First-principles data

Crystal & System & Method & Remark & Result \\
\hline
GaN(0001) surface with spectator H adatoms away from the reaction site & reaction SiH2Cl2(g) + NH2* → NH(SiH2Cl)* + HCl(g) (exchange with a surface group; the molecule's Si atom gives one of its own H atoms to the leaving group, and takes the surface's) at a surface Ga atom, 3/4 ML H, with an H-terminated Ga neighbour, 1.05 nm² supercell & r2SCAN+rVV10 & other bonds change too; the saddle covers only a later part of the step; the surface rearranged as it relaxed & zero-point-energy correction to the energy barrier from the initial state of the path -0.10 eV; ZPE correction to the transition state energy, referenced to the separated reactants -0.06 eV \\
a-SiO2 (4.1 OH/nm²) & reaction O-H* + SiI4 → O-SiI3* + HI (first ligand exchange), periodic cell with a 1.45 nm² cross section & r2SCAN+rVV10 & one patch of a glass that a learned potential made & ZPE correction to the activation energy relative to the adsorbed state -0.03 eV; ZPE correction to the TS energy (relative to separated reactants) -0.02 eV; zero-point vibrational energy (ZPVE) correction to the adsorption energy prior to reaction 0.01 eV; zero-point contribution to the reaction energy, with reactants and products each at infinite separation -0.15 eV \\
germanium (100)-(2×1) surface passivated with one SH and one H per dimer, SH groups in a line on one side of the dimer row & reaction S-H* + InMe3 → S-InMe2* + CH4 (first ligand exchange), 1.28 nm² slab cell & r2SCAN+rVV10 & - & ZPE correction to the activation barrier, relative to the adsorbed state -0.06 eV; ZPE correction to the transition state energy, referenced to the separated reactants 0.00 eV; ZPE contribution to the adsorption energy of the precursor state before reaction 0.05 eV; ΔE_ZPE of the overall reaction, from separated reactants to separated products 0.11 eV \\
fluorinated α-phase Al2O3(0001) with 10.2 F per square nanometre & ligand transfer F* + AlCl(CH3)2 → CH3* + AlFCl(CH3), which hands CH3 to a top Al atom (originally bonded to 2 O and 2 F; already with 2 CH3 in place of as many F), lateral cell area of 1.37 nm² & r2SCAN+rVV10 & the starting surface has a lower form & ZPE correction to the activation energy from the adsorbed state 0.02 eV; ZPE correction to the transition-state energy (vs. separated reactants) 0.05 eV; zero-point energy contribution to the adsorption energy prior to reaction 0.03 eV \\
(0001) face of β-Si3N4 bearing 6.0 NH2 and 6.0 NH per 100 Å² & reaction N-H* + TiBr4 → N-TiBr3* + HBr (first ligand exchange), periodic cell with a 1.50 nm² cross section & r2SCAN+rVV10 & - & zero-point correction to the activation barrier (from an intermediate) 0.00 eV; ZPE correction to the TS energy (relative to separated reactants) 0.01 eV; zero-point vibrational energy (ZPVE) correction to the adsorption energy prior to reaction 0.03 eV; zero-point contribution to the reaction energy, with reactants and products each at infinite separation -0.18 eV \\
otherwise clean AlN(10-10) & reaction GeH4(g) + NH2* → NH(GeH3)* + H2(g) (exchange with a surface group; the molecule's Ge atom gives one of its own H atoms to the leaving group, and takes the surface's) at a surface Al atom, a neighbouring N bears H, 1.23 nm² cell & r2SCAN+rVV10 & the reference surface relaxed to a lower form; the surface rearranged as it relaxed & zero-point vibrational energy correction to Ea, relative to an intermediate -0.21 eV; ZPE correction to the transition state energy, referenced to the separated reactants -0.15 eV; ZPE contribution to the adsorption energy of the precursor state before reaction 0.04 eV; ΔE_ZPE of the overall reaction, from separated reactants to separated products -0.20 eV \\
clean β2(2×4)-reconstructed GaAs(001) & reaction Zn(C2H5)2(g) → ZnC2H5* + C2H5* (dissociative adsorption) at the two atoms of one dimer (bare As and bare As), first-layer dimer, supercell area 2.55 nm² & r2SCAN+rVV10 & - & ZPE correction to the activation barrier, relative to the adsorbed state -0.01 eV; ZPE correction to the transition state energy, referenced to the separated reactants -0.02 eV; ZPE contribution to the adsorption energy of the precursor state before reaction 0.00 eV; zero-point energy correction to the reaction energy from the separated reactants to the product 0.04 eV \\
hydroxylated monoclinic HfO2(-111), with 2.3 terminal OH and 2.3 bridging OH per nm² & reaction O-H* + Cu(hfac)2 → O-Cu(hfac)* + Hhfac (first ligand exchange), 1.31 nm² cell & r2SCAN+rVV10 & - & ZPE correction to the activation barrier, relative to the adsorbed state -0.05 eV; ZPE correction to the transition state energy, referenced to the separated reactants -0.06 eV; ΔE_ZPE of the overall reaction, from separated reactants to separated products 0.01 eV \\